Calculated properties

According to r2SCAN+rVV10//rev-vdW-DF2, the elementary step CH2CHCH(CH2)O* + O* → CH2CH(O)CHCH* + OH* on Mo(110) (remark: not checked against measurements) has a reaction energy relative to isolated adsorbed species, without coadsorbate interactions of 0.50 eV.

According to optB88-vdW//rev-vdW-DF2, the reaction CH3CN* → CH2CN* + H* on Al/Co-terminated CoAl(110) (remark: not checked against measurements) has a reaction energy relative to isolated adsorbed species, without coadsorbate interactions of 0.41 eV.

According to rev-vdW-DF2//r2SCAN+rVV10, the reaction SiH4 → SiH3* + H* on dehydrated amorphous SiO2 with 1.4 free OH groups per nm² and strained, exposed Si atoms (cell footprint 1.45 nm²) (remark: not checked against measurements; one patch of a glass that a learned potential made; the slab has a lower form) has a ΔE_rxn (separated reactants → adsorbed products) of -1.37 eV.

According to optB88-vdW//rev-vdW-DF2, SiHN(C(CH3)(NCH3))(CH3)* → SiN(C(CH3)(NCH3))(CH3)* + H* on the Cu(111) surface (remark: not checked against measurements) has a reaction energy relative to isolated adsorbed species, without coadsorbate interactions of 0.08 eV.

According to optB88-vdW//rev-vdW-DF2, scission of surface-bound COH into surface-bound OH and a carbon adatom on Ni(111) (remark: not checked against measurements) has a reaction energy relative to isolated adsorbed species, without coadsorbate interactions of 0.36 eV.

According to RPBE//rev-vdW-DF2, Al(CH3CH(CH2)CH3)I2* → AlI2* + CH3CH(CH2)CH3* over the Al/Sc-terminated Al3Sc (111) surface (remark: this method puts whole depositions too far uphill) has a reaction energy relative to isolated adsorbed species, without coadsorbate interactions of 0.56 eV.

At the r2SCAN on r2SCAN+rVV10 geometries level, the reaction Si-CH3 + H2S → Si-SH + CH4 of one molecule with one Si-CH3 bond in hydrogenated amorphous silicon carbonitride (a-SiCN:H, 39 at.% H, Si36N22C28H54 cell) (one bond selected for low E_TS, r = 1.88 Å, θ(Si–C–X) = 106°/112°/116°, nearest neighbors of attacked Si: 1 N and 3 C, of leaving C: 3 H and 1 Si) (remark: the same calculation in r2SCAN+rVV10 missed its lab check on reaction energies; the glass is a bond-switching model) shows an overall reaction energy from the separated molecule and glass to the reacted glass and gaseous by-product (negative if exothermic) of -0.81 eV.

At the rev-vdW-DF2 level, the reaction SiH2SiH2* → 2 SiH2* on Si-terminated NbSi2(10-12) (remark: not checked against measurements; an adsorbate has partly split) shows a reaction energy relative to isolated adsorbed species, without coadsorbate interactions of -0.11 eV.

According to rev-vdW-DF2//r2SCAN+rVV10, the etch step *Nb + *Br → NbBr(g) (the Nb is an adatom, and takes Br from the terrace) on Nb(110) + 0.8 Br nm⁻² (terrace) (simulation cell with a 1.23 nm² cross-section parallel to the surface) (remark: not checked against measurements; its electronic state is in doubt; the open-shell product is less sure) has a ΔE to the separated products of 6.14 eV and a desorption energy of the product molecule of 5.99 eV.

At the RPBE//rev-vdW-DF2 level, the loss of one O atom from adsorbed CF3C(O)O to the Ru(0001) surface, leaving CF3CO* and O* (remark: not checked against measurements) shows a reaction energy relative to isolated adsorbed species, without coadsorbate interactions of 0.09 eV.

According to r2SCAN+rVV10, the reaction Hacac → acac* + H* (by O-H scission; Hacac = acetylacetone (enol)) on clean (110) surface of tungsten (cell footprint 1.13 nm²) (remark: not checked against measurements) has a ΔE_rxn (separated reactants → adsorbed products) of -4.42 eV.

According to optB88-vdW//rev-vdW-DF2, the reaction CH3NH2* → CH3* + NH2* on Al-terminated θ-CuAl2(001) (remark: not checked against measurements) has a reaction energy relative to isolated adsorbed species, without coadsorbate interactions of -1.07 eV.

At the rev-vdW-DF2 level, the reaction CH2NH2* → CH2* + NH2* on Mo/Si-terminated tetragonal MoSi2(110) (remark: not checked against measurements) shows a reaction energy relative to isolated adsorbed species, without coadsorbate interactions of -0.72 eV.

According to optB88-vdW//r2SCAN+rVV10, the reaction N-H* + HfCl4 → N-HfCl3* + HCl on AlN(0001), with NH2 on three in four of the top Al atoms and NH3 on the rest (1.00 nm² cell) (remark: not checked against measurements; the polar slab has an unscreened field) has a ΔE_rxn (separated reactants → adsorbed products) of -1.17 eV, a ΔE, separated reactants → separated products of -0.70 eV and a desorption energy E_des of the gas-phase product of 0.47 eV.

According to rev-vdW-DF2//r2SCAN+rVV10, the reaction Ru(tmm)(CO)3 → Ru(tmm)(CO)2* + CO (Ru(tmm)(CO)3 = tricarbonyl(trimethylenemethane)ruthenium) at a full inhibitor layer of trimethoxy(propyl)silane (bound by Si(nPr)(OMe)3 + H* → SiC5H13O2* + CH4O; 2.0 per nm²), less one molecule per cell, on non-crystalline TiO2 with 4.1 surface OH groups per square nanometer (cell footprint 1.46 nm²) (remark: not checked against measurements; one patch of a glass that a learned potential made) has a ΔE_rxn (separated reactants → adsorbed products) of 0.96 eV and a ΔE, separated reactants → separated products of 1.15 eV.

At the rev-vdW-DF2 level, SiH3Cl* dissociation to SiH3* and Cl* on C54-phase TiSi2(131) with mixed Si/Ti termination (indexed with a < b < c) (remark: not checked against measurements) shows a reaction energy relative to isolated adsorbed species, without coadsorbate interactions of -1.11 eV.

At the optB88-vdW//rev-vdW-DF2 level, the SiCl2CH3* → CH3* + SiCl2* reaction on silicon-terminated PtSi(011) (axes b < a < c) (remark: not checked against measurements) shows a reaction energy relative to isolated adsorbed species, without coadsorbate interactions of -0.20 eV.

At the rev-vdW-DF2 level, the reaction Al(CH3CH(CH2)CH3)(Cp)* → Al(CH3CH(CH2)CH3)* + (Cp)* on Al-terminated γ-TiAl(110) (remark: this method puts whole depositions too far uphill) shows a reaction energy relative to isolated adsorbed species, without coadsorbate interactions of -0.24 eV.

At the PBE0-D3(BJ) on r2SCAN+rVV10 geometries level, the reaction Si-N + H2 → Si-H + H-N of one molecule with one Si-N bond in hydrogenated amorphous silicon nitride (SiN:H) with 20% H (modelled as Si44N62H26) (at one 1.75 Å bond picked for a low transition state, with the attacked Si bonded to 4 N, and the leaving N to 3 Si at angles of 116° and 133° to the bond) (remark: the same calculation in r2SCAN+rVV10 missed its lab check on reaction energies; the glass is a bond-switching model; the attacked bond doesn't fully break) shows a Δ_rE relative to the infinitely separated molecule and glass, negative if exoergic of -0.56 eV.

At the rev-vdW-DF2//r2SCAN+rVV10 level, the reaction Hf(MeCp)2Me(OMe) → Hf(MeCp)2(OMe)* + Me* (Hf(MeCp)2Me(OMe) = methoxo(methyl)bis(methylcyclopentadienyl)hafnium) on bare cubic TaN(100), distorted (cell footprint 1.54 nm²) (remark: not checked against measurements; a structure isn't fully relaxed; its electronic state is in doubt; the ideal slab's distortion is peculiar to this cell) shows a ΔE_rxn (separated reactants → adsorbed products) of -2.12 eV.

According to rev-vdW-DF2, the reaction Ni(iPr-amd)2* → Ni(CH3CH(CH3)NC(CH3)NC(CH3)CH3)(iPr-amd)* + H* on Ni-terminated δ-Ni2Si(100) (axes b < a < c) (iPr-amd: N,N'-diisopropylacetamidinate) (remark: this method puts whole depositions too far uphill) has a reaction energy relative to isolated adsorbed species, without coadsorbate interactions of -0.75 eV.

According to HSE06-D3(BJ)//r2SCAN+rVV10, the reaction Ge2H6(g) → GeH3* + GeH3* (dissociative adsorption) at the two atoms of one dimer (bare Si and bare Si) on Si(001)-(2×1) with H on the surrounding sites and one subsurface As atom right under the reaction site (cell cross-section 2.36 nm² parallel to the surface) (remark: not checked against measurements; its electronic state is in doubt) has a product energy referenced to the separated reactants of -1.89 eV.

At the RPBE//rev-vdW-DF2 level, the reaction Al(CH3CH(CH2)CH3)2* + RuCl4* → Al(CH3CH(CH2)CH3)2Cl* + RuCl3* on Al-terminated RuAl(100) (remark: this method puts whole depositions too far uphill; a bond is so stretched that an adsorbate may be little more than its pieces) shows a reaction energy relative to isolated adsorbed species, without coadsorbate interactions of -0.74 eV.

At the r2SCAN+rVV10 level, the etch step *Ga + *OH + HI(g) → *Ga-I + H2O(g) (HI turning OH into H2O) on GaAs(110), with one OH on each top Ga and one H on each top As (simulation cell with a 1.35 nm² cross-section parallel to the surface) (remark: not checked against measurements; the surface is metastable, as it has a lower form) shows an E_rxn, isolated reactants to isolated products of -1.03 eV, a reaction energy from the separated reactants to the adsorbed products, before desorption of -1.58 eV and a desorption energy of the product molecule of 0.55 eV.

At the rev-vdW-DF2//r2SCAN+rVV10 level, the reaction Ru(tmm)(CO)3 → Ru(tmm)(CO)2* + CO* (Ru(tmm)(CO)3 = tricarbonyl(trimethylenemethane)ruthenium) at a full inhibitor layer of benzenethiol (bound by PhSH → C6H5S* + ½ H2; 2.8 per nm²), less one molecule per cell, on clean (100)-oriented TiN surface (cell footprint 1.78 nm²) (remark: not checked against measurements) shows a ΔE_rxn (separated reactants → adsorbed products) of -0.63 eV.

At the HSE06-D3(BJ)//r2SCAN+rVV10 level, the reaction N-H* + Ru(tmm)(CO)3 → N-Ru(CO)3(tmm·H)* (Ru(tmm)(CO)3 = tricarbonyl(trimethylenemethane)ruthenium) at a full inhibitor layer of butanal (bound by butanal → C4H8O*; 0.9 per nm²) on non-crystalline Si3N4 with 4.3 surface NH2 and 4.3 surface NH per square nanometer (cell footprint 1.16 nm²) (remark: not checked against measurements; its edge-sharing tetrahedra may be unusually reactive; one patch of a glass that a learned potential made; the slab has a lower form) shows a ΔE_rxn (separated reactants → adsorbed products) of -0.38 eV.

At the rev-vdW-DF2//r2SCAN+rVV10 level, the ligand transfer F* + Si(CH3)4 → CH3* + SiF(CH3)3, which hands CH3 to a top Al atom (originally bonded to 4 F and 2 O) on a-AlOF (simulation cell with a 1.39 nm² cross-section parallel to the surface) (remark: not checked against measurements; one site of one small amorphous model; the ligand ends on another atom; the starting site has a lower form) shows an E_rxn, isolated reactants to isolated products of 0.60 eV and a desorption energy of the product molecule of 0.04 eV.

According to RPBE//r2SCAN+rVV10, the reaction RuCpEt(CO)2 → Ru(C5H5)(CO)2* + Et* (RuCpEt(CO)2 = dicarbonyl(cyclopentadienyl)(ethyl)ruthenium) on bare Pt(111) (1.07 nm² cell) (remark: not checked against measurements; its electronic state is in doubt) has a ΔE_rxn (separated reactants → adsorbed products) of -0.72 eV.

According to r2SCAN+rVV10//rev-vdW-DF2, the reaction Ir(MeCp)* → Ir(cyclo[C(CH2)CHCHCHCH])* + H* on Ir(111) (remark: this method puts whole depositions too far uphill) has a reaction energy relative to isolated adsorbed species, without coadsorbate interactions of 0.01 eV.

At the rev-vdW-DF2//r2SCAN+rVV10 level, the reaction [C4H10O3P]* + Ru(tmm)(CO)3 → [C4H10O3P]Ru(tmm)(CO)2* + CO (Ru(tmm)(CO)3 = tricarbonyl(trimethylenemethane)ruthenium) at a full inhibitor layer of butylphosphonic acid (bound by BuPO3H2 + OH* → PC4H10O3* + H2O; 3.3 per nm²), less one molecule per cell, on amorphous HfO2 with 6.7 OH per nm² (1.19 nm² cell) (remark: not checked against measurements; one patch of a glass that a learned potential made; the separated products may be too high) shows a ΔE, separated reactants → separated products of 0.89 eV.

At the RPBE//r2SCAN+rVV10 level, the reaction C2H4(g) → C2H4* (addition to dangling bonds; one C atom bonds to each site) at two neighbouring top atoms (bare C and bare C) on 4H-SiC (000-1) surface with the remaining sites H-covered (cell cross-section 0.98 nm² parallel to the surface) (remark: not checked against measurements) shows a product energy referenced to the separated reactants of -2.86 eV.

At the HSE06-D3(BJ)//r2SCAN+rVV10 level, the reaction Hf(NMe2)4 → Hf(NMe2)3* + NMe2* (Hf(NMe2)4 = tetrakis(dimethylamido)hafnium) at a full inhibitor layer of butanethiol (bound by BuSH + OH* → C4H9S* + H2O; 4.1 per nm²), less one molecule per cell, on OH-terminated a-MoO3 (4.1 OH/nm²) as a model for molybdenum native oxide (cell footprint 1.46 nm²) (remark: not checked against measurements; in the adsorbed product the ligand only bridges to the surface; one patch of a glass that a learned potential made) shows a ΔE_rxn (separated reactants → adsorbed products) of -0.43 eV.